DFT results

We ran PBEsol ΔSCF on r²SCAN+rVV10 geometries on a surface Ti atom (bonded to 5 O and H; 0.8 Å below the adsorbate-free surface's top heavy atom) beside intact adsorbed SiHMe3 on bare anatase TiO2(101) (coverage 0.86 per nm²) (remark: its lab check passed, but had no case like this; its calibration, in a metal, may not carry over; less sure for a transition metal in a compound) and found that its Ti 2p3/2 BE (vs. E_vac of the adsorbate-free surface, one-point calibration to experiment) is 462.86 eV.
We ran r²SCAN ΔSCF on r²SCAN+rVV10 geometries on a surface Ti atom (bonded to 5 N, and to C of the adsorbate; level with the adsorbate-free surface's top heavy atom) beside intact adsorbed CF3 on bare (100) face of TiN (adsorption density 0.86 nm⁻²) (remark: its lab check passed, but had no case like this; its calibration, in a metal, may not carry over) and found that its E_B(Ti 2p3/2) (E_F = 0, calibrated to one experimental line) is 454.92 eV.